* Ca-doped wurtzite Zn0.67Mg0.33O with Ca on 4.17% of cation sites, unstressed, one Zn30Mg16Ca2O48 SQS, +P to −P along the lowest unconstrained path located, 48 f.u. switched: DFT-PBEsol (remark: not checked against measurements; its saddle is one of uniform reversal) switching barrier 52.4 meV per formula unit
* Sb-doped wurtzite AlN with Sb on 4.17% of cation sites, unstressed, one Al46Sb2N48 SQS, +P to −P along the lowest unconstrained path located, 48 f.u. switched: r2SCAN+rVV10 (remark: not checked against measurements; may not be the barrier out of the starting state; the saddle is unconfirmed) switching barrier 87.2 meV per formula unit